Calculated properties

Crystal & Space group & Theory & Result \\
\hline
EuHAsO4 & P2/c & r2SCAN meta-GGA & Eu 5d PDOS at E$_{F}$ (states/eV/Eu atom) 0.004; Eu 4f PDOS at E$_{F}$ (states/eV/Eu atom) 0.92; H 1s PDOS at E$_{F}$ (states/eV/H atom) 0.00; As 4s PDOS at E$_{F}$ (states/eV/As atom) 0.001; As 4p PDOS at E$_{F}$ (states/eV/As atom) 0.001; O 2p PDOS at E$_{F}$ (states/eV/O atom) 0.001 \\
LaIrAs & No. 109 & r2SCAN meta-GGA & La 5d PDOS at E$_{F}$ (states/eV/La atom) 0.41; La 4f PDOS at E$_{F}$ (states/eV/La atom) 0.075; Ir 5d PDOS at E$_{F}$ (states/eV/Ir atom) 0.56; As 4s PDOS at E$_{F}$ (states/eV/As atom) 0.022; As 4p PDOS at E$_{F}$ (states/eV/As atom) 0.37 \\
Y$_{2}$Pd$_{5}$Ag & No. 55 & r2SCAN meta-GGA & Y 4d PDOS at E$_{F}$ (states/eV/Y atom) 0.24; Pd 4d PDOS at E$_{F}$ (states/eV/Pd atom) 0.036; Ag 4d PDOS at E$_{F}$ (states/eV/Ag atom) 0.010 \\
Sr$_{2}$Ni$_{3}$ & No. 64 & r2SCAN meta-GGA & Sr 4d PDOS at E$_{F}$ (states/eV/Sr atom) 0.21; Ni 3d PDOS at E$_{F}$ (states/eV/Ni atom) 0.57 \\
Cu$_{7}$Ag & No. 69 & r2SCAN meta-GGA & Cu 3d PDOS at E$_{F}$ (states/eV/Cu atom) 0.096; Ag 4d PDOS at E$_{F}$ (states/eV/Ag atom) 0.055 \\
CaTaNb$_{2}$O$_{8}$ & No. 65 & r2SCAN meta-GGA & Ca 3d PDOS at E$_{F}$ (states/eV/Ca atom) 0.002; Ta 5d PDOS at E$_{F}$ (states/eV/Ta atom) 0.048; Nb 4d PDOS at E$_{F}$ (states/eV/Nb atom) 0.12; O 2p PDOS at E$_{F}$ (states/eV/O atom) 0.006 \\
ZrNbCo & Fmmm & r2SCAN meta-GGA & Zr 4d PDOS at E$_{F}$ (states/eV/Zr atom) 0.85; Nb 4d PDOS at E$_{F}$ (states/eV/Nb atom) 0.87; Co 3d PDOS at E$_{F}$ (states/eV/Co atom) 0.69 \\
Mg14MnZn & Amm2 & r2SCAN meta-GGA & Mn 3d PDOS at E$_{F}$ (states/eV/Mn atom) 0.73; Zn 3d PDOS at E$_{F}$ (states/eV/Zn atom) 0.005 \\
Nb$_{2}$Ru$_{2}$In & No. 63 & r2SCAN meta-GGA & Nb 4d PDOS at E$_{F}$ (states/eV/Nb atom) 0.31; Ru 4d PDOS at E$_{F}$ (states/eV/Ru atom) 0.23; In 5s PDOS at E$_{F}$ (states/eV/In atom) 0.011; In 5p PDOS at E$_{F}$ (states/eV/In atom) 0.082 \\
Ag$_{2}$NiCr$_{2}$Se$_{6}$ & No. 12 & r2SCAN meta-GGA & Ag 4d PDOS at E$_{F}$ (states/eV/Ag atom) 0.025; Ni 3d PDOS at E$_{F}$ (states/eV/Ni atom) 0.34; Cr 3d PDOS at E$_{F}$ (states/eV/Cr atom) 0.065; Se 4p PDOS at E$_{F}$ (states/eV/Se atom) 0.14 \\
CoRh$_{3}$ & No. 221 & r2SCAN meta-GGA & Co 3d PDOS at E$_{F}$ (states/eV/Co atom) 1.11; Rh 4d PDOS at E$_{F}$ (states/eV/Rh atom) 0.85 \\
Sc2Pt4InAl & P-3m1 & r2SCAN meta-GGA & Sc 3d PDOS at E$_{F}$ (states/eV/Sc atom) 0.73; Pt 5d PDOS at E$_{F}$ (states/eV/Pt atom) 0.22; In 5s PDOS at E$_{F}$ (states/eV/In atom) 0.042; In 5p PDOS at E$_{F}$ (states/eV/In atom) 0.81; Al 3p PDOS at E$_{F}$ (states/eV/Al atom) 0.77 \\